DFT results

According to AM05, orthorhombic Ni2PtFe (space group Pmm2) (remark: doubtful: it includes the strain energy of another functional's geometry) has a ΔHf of -0.1 eV atom⁻¹.
According to PBEsol, Zr2GeSiO8 (space group Pm) has a ΔHf of -2.7 eV atom⁻¹.
At the r²SCAN+rVV10 level, MnNi6Co (space group Amm2) shows a calculated band gap of 0.0 eV.
According to PBEsol, monoclinic Zr2Hf2CN3 (space group C2/m) (superlattice, 2/2 stacking) has a DOS within ~0.4 eV of EF of 0.274 states/eV per atom.